Compound	System	Theory	Remark	Theoretical mean energy of the third-lowest impurity band in the gap (above the valence band edge) [eV]	Theoretical bottom of the third-lowest impurity band in the gap (above the valence band edge) [eV]	Theoretical top of the third-lowest impurity band in the gap (above the valence band edge) [eV]	Filling of the third-lowest impurity band in the gap [%]	Share on Se of the third-lowest impurity band in the gap [%]	Share on Se's neighbors of the third-lowest impurity band in the gap [%]
Ia-3 phase of In2O3 with selenium incorporated at 2.08% of its oxygen sites (9.5×10²⁰ dopants per cm³)	periodic neutral impurities, r2SCAN lattice of the undoped host, spin-orbit coupling neglected	TASK on r2SCAN geometries	not checked against measurements	0.78	0.76	0.800	100	30	7